DFT results

Formula & Space group & System & Functional & Remark & Substitution energy [eV] \\
\hline
La$_{3}$Ir$_{8}$In & R3m, rhombohedral & tin atom occupying an indium lattice site, 1 in 4 & r2SCAN & - & 0.18 \\
Ca$_{2}$Pd$_{3}$Si & R-3m, rhombohedral & germanium atom occupying a silicon lattice site, 1 in 4 & r2SCAN & - & 0.07 \\
Hf2Ge & I4/mcm & In substituting for Ge, 1 in 8 & r2SCAN+rVV10 & doubtful: it includes the strain energy of another functional's geometry & 2.02 \\
Sc$_{2}$GeSb$_{2}$Te$_{7}$ & P-3m1, trigonal & phosphorus atom occupying a tellurium lattice site (next to 3 Sc), 1 in 21 & HSE06 & doubtful: it includes the strain energy of another functional's geometry & 1.53 \\
rhombohedral KNbO3 & R3m & S substituting for O, 1 in 21 & MACE-MPA-0 (machine-learned potential) & - & 3.65 \\
In$_{3}$AlSb$_{4}$ & R3m, rhombohedral & tellurium atom occupying an antimony lattice site (site 4 of 4), 1 in 16 & LDA & doubtful: it includes the strain energy of another functional's geometry & 0.06 \\
Ru5Rh7 & P2/m & Au substituting for Rh (next to 5 Rh and 7 Ru), 1 in 14 & PET-OMat-S (machine-learned potential) & - & 0.90 \\
In5GaP5As & Cm & Se substituting for P (site 5 of 5), 1 in 15 & PBEsol & doubtful & -0.04 \\
2H delafossite CuAlO$_{2}$ & - & lithium atom occupying a copper lattice site, 1 in 8 & PET-OMat-S (machine-learned potential) & - & -1.90 \\
Au5AgGa2 & I4/mcm & Cu substituting for Ag, 1 in 4 & r2SCAN & - & 0.07 \\
CdGa$_{4}$P$_{4}$S & Cm, monoclinic & titanium atom occupying a gallium lattice site (site 2 of 4), 1 in 12 & MACE-MPA-0 (machine-learned potential) & - & 0.10 \\
Cd$_{4}$Zn$_{3}$Te$_{7}$ & R3m, rhombohedral & thallium atom occupying a cadmium lattice site (site 1 of 4), 1 in 12 & PET-OMat-S (machine-learned potential) & - & 1.06 \\
alpha-KB$_{3}$H$_{8}$ & - & aluminum atom occupying a boron lattice site (4-fold site), 1 in 12 & HSE06 & - & 0.54 \\
NbW$_{3}$CN$_{3}$ & Cm, monoclinic & molybdenum atom occupying a tungsten lattice site (next to 1 C and 5 N), 1 in 9 & PET-OMAD-S (machine-learned potential) & - & -0.43 \\
Bi$_{4}$Ta$_{2}$O$_{11}$ & P-1, triclinic & phosphorus atom occupying an oxygen lattice site (site 4 of 11), 1 in 22 & MACE-MPA-0+D3(BJ) (machine-learned potential) & - & 5.16 \\
ZrS$_{2}$I$_{2}$ & - & tellurium atom occupying a sulfur lattice site (site 2 of 2) in a sheet, 1 in 12 & LDA & doubtful: it includes the strain energy of another functional's geometry & 0.94 \\
Al$_{3}$B$_{3}$As$_{4}$Sb$_{2}$ & P3m1, trigonal & sulfur atom occupying an arsenic lattice site (site 2 of 4), 1 in 12 & r2SCAN & - & 0.04 \\
MgP$_{2}$ & Cmce, orthorhombic & tellurium atom occupying a phosphorus lattice site (4-fold site), 1 in 24 & HSE06 & doubtful: it includes the strain energy of another functional's geometry & 1.72 \\
rutile GeO$_{2}$ & - & ruthenium atom occupying a germanium lattice site, 1 in 8 & PBEsol & - & 2.46 \\
La$_{2}$PtN$_{2}$ & I4/mmm, tetragonal & phosphorus atom occupying a nitrogen lattice site, 1 in 10 & r2SCAN & - & 0.93 \\
Ta2WVS8 & P3m1 & Sb substituting for S (site 6 of 8), 1 in 24 & rVV10 & - & 2.66 \\
Ga$_{3}$Al$_{2}$P$_{2}$As$_{3}$ & Cm, monoclinic & lead atom occupying an aluminum lattice site (site 2 of 2), 1 in 6 & mBEEF & doubtful: it includes the strain energy of another functional's geometry & 2.68 \\
TiMo3Te8 & Pmm2 & Sb substituting for Te (site 3 of 4), 1 in 16 & HSE06 & doubtful: it includes the strain energy of another functional's geometry & 1.19 \\
VNiP & P-62m, hexagonal & arsenic atom occupying a phosphorus lattice site (3-fold site), 1 in 9 & HSE06 & doubtful: the cell isn't fully relaxed & 1.12 \\
Hf$_{4}$ZrS$_{5}$Se$_{5}$ & Cm, monoclinic & phosphorus atom occupying a selenium lattice site (site 5 of 5), 1 in 10 & PET-MAD-S 1.6+D3(BJ) (machine-learned potential) & - & 1.97 \\
TiFeIrGa & F-43m & Pd substituting for Ir, 1 in 8 & LDA & doubtful: it includes the strain energy of another functional's geometry & 0.88 \\
Ti$_{2}$Co$_{3}$Al & Cmmm, orthorhombic & tantalum atom occupying a titanium lattice site, 1 in 8 & r2SCAN & - & 0.57 \\
Sc$_{6}$Al$_{2}$O & Fm-3m, cubic & carbon atom occupying an oxygen lattice site, 1 in 4 & r2SCAN & - & 4.22 \\
Sr3PdP4 & Immm & Na substituting for Sr (8-fold site), 1 in 12 & PBEsol & - & 1.93 \\
Pd7AlGe2 & I4/mmm & Ga substituting for Ge, 1 in 6 & r2SCAN & - & -0.25 \\
SnS2 & Fd-3m & I substituting for S, 1 in 32 & MACE-MPA-0 (machine-learned potential) & - & 0.28 \\
Ba2LaRuO6 & R-3 & Rb substituting for Ba, 1 in 6 & HSE06 & not the ground state; doubtful: it includes the strain energy of another functional's geometry & 4.59 \\